| Crystal | Space group | System | Functional | Result |
|---|---|---|---|---|
| Ga4PAsSb2 | Pmm2 | uniaxial [010] strain of +1.5%, laterally clamped | SevenNet-0+D3(BJ) (machine-learned potential) | min. optical phonon freq. at Γ (imag. as negative) 50.40 cm-1 |
| Ni4CuAgAl6 | C2/m | in the Ti4CuAgAl6 lattice | DFT-r2SCAN | min. optical phonon freq. at Γ (imag. as negative) -67.12 cm-1 |
| Mg2CdZn2O5 | I-4m2 | - | DFT-r2SCAN | min. optical phonon freq. at Γ (imag. as negative) 67.36 cm-1; average ε_∞ 3.829; orientationally averaged refractive index in the long-wavelength limit 1.957 |
| Ga3AlAs2Sb2 | P3m1 | - | DFT-r2SCAN | min. optical phonon freq. at Γ (imag. as negative) 40.00 cm-1 |
| CO2 | R-3c | at 1 GPa | r2SCAN+D3(BJ) | min. optical phonon freq. at Γ (imag. as negative) 35.64 cm-1 |
| YAgSeS | P3m1 | - | DFT-r2SCAN | min. optical phonon freq. at Γ (imag. as negative) 12.06 cm-1 |
| Rb2ZrCl2I4 | C2/m | +1% isotropic strain within the (001) plane | DFT-r2SCAN | min. optical phonon freq. at Γ (imag. as negative) 10.21 cm-1 |
| Ca3PdAs4 | Immm | - | DFT-PBEsol | min. optical phonon freq. at Γ (imag. as negative) 50.99 cm-1 |
| InGa6P5As2 | R3m | -2.25% uniaxial strain along [11-20] | DFT-r2SCAN | min. optical phonon freq. at Γ (imag. as negative) 35.45 cm-1 |
| InBiCl6 | P312 | - | rVV10 | min. optical phonon freq. at Γ (imag. as negative) 29.76 cm-1 |
| NbPt2 | Immm | applied [100]–[001] shear of +3% | PET-OMAD-S (machine-learned potential) | min. optical phonon freq. at Γ (imag. as negative) 102.0 cm-1 |
| ScAgCd2 | Fm-3m | +0.8% isotropic strain within the (111) plane | SevenNet-l3i5 (machine-learned potential) | min. optical phonon freq. at Γ (imag. as negative) 82.57 cm-1 |
| Ni3Al | Fm-3m | - | EAM (force field) | min. optical phonon freq. at Γ (imag. as negative) 226.6 cm-1 |
| BaCaS2O8 | R-3 | - | DFT-PBEsol | min. optical phonon freq. at Γ (imag. as negative) 83.22 cm-1; average ε_∞ 2.799; orientationally averaged refractive index in the long-wavelength limit 1.673; optical anisotropy Δn (n_e − n_o) -0.026 |
| PtAlGe | F-43m | - | DFT-r2SCAN | min. optical phonon freq. at Γ (imag. as negative) 167.8 cm-1 |
| KLi2F3 | Immm | under biaxial strain of +1.6% in the (010) plane, other dimensions fixed | DFT-HSE06 | min. optical phonon freq. at Γ (imag. as negative) 118.3 cm-1 |
| ZnCo2In | P4/mmm | - | DFT-PBEsol | min. optical phonon freq. at Γ (imag. as negative) 81.56 cm-1 |
| PbGeS2 | Amm2 | - | rVV10 | min. optical phonon freq. at Γ (imag. as negative) -151.4 cm-1 |
| TiRhPtIn | I-4m2 | - | DFT-PBEsol | min. optical phonon freq. at Γ (imag. as negative) 119.2 cm-1; phonon-limited in-plane resistivity ρ_ab at 300 K 57.28 μΩ cm; phonon-limited resistivity along the c axis at 300 K 14.49 μΩ cm; electron-phonon mass enhancement parameter λ 0.175; electron mean free path λ (300 K) 14.37 nm |
| Zn2Si | Fm-3m | +2% isotropic strain within the (001) plane | DFT (LDA) | min. optical phonon freq. at Γ (imag. as negative) 128.2 cm-1 |
| CaCuO2 | P4/mmm | - | DFT-r2SCAN | min. optical phonon freq. at Γ (imag. as negative) 142.5 cm-1 |
| Mg4Te3S | Cm | - | DFT-HSE06 | min. optical phonon freq. at Γ (imag. as negative) 43.55 cm-1 |
| Sc3HfZn4 | P4/mmm | - | DFT-PBEsol | min. optical phonon freq. at Γ (imag. as negative) 70.78 cm-1; phonon-limited in-plane resistivity ρ_ab at 300 K 37.62 μΩ cm; phonon-limited resistivity along the c axis at 300 K 63.18 μΩ cm; electron-phonon mass enhancement parameter λ 0.328; electron mean free path λ (300 K) 3.698 nm |
| BaY2O4 | Cmcm | - | MACE-MPA-0 (machine-learned potential) | min. optical phonon freq. at Γ (imag. as negative) 49.69 cm-1 |